Compound & Symmetry & Functional & Energy offset between the first and second valence bands [eV] \\
\hline
C14H16O2 & P-1 & r²SCAN+rVV10 & 0.19 \\
BaPr2PtO5 & P4/mbm & r²SCAN & 0.00 \\
ZnBeSe2 & Pmn21 & r²SCAN & 0.09 \\
FrCaBiCl6 & P312 & r²SCAN+rVV10 & 0.68 \\
CsBeUN3 & P21/m & r²SCAN & 0.37 \\
AgReO4 (silver(I) perrhenate) & I41/a & r²SCAN & 0.00 \\
TiSnTe6 & C2/m & r²SCAN+rVV10 & 0.07 \\
Ag3SbI2F6 & C2/m & r²SCAN & 0.32 \\
CaMg(SO4)2 & P-3m1 & r²SCAN & 0.10 \\
RbCdScS3 & P21/m & r²SCAN+rVV10 & 0.00 \\
β-Rb2CO3 & Pnma & r²SCAN & 0.00 \\
ZrO2 & P4/n & r²SCAN & 0.00 \\